{"formula": "beta-silver iodate", "case": "orbitals: Ag I O", "xc": "r²SCAN+D4", "share of O p at the bottom of a free layer's empty states [%]": 19}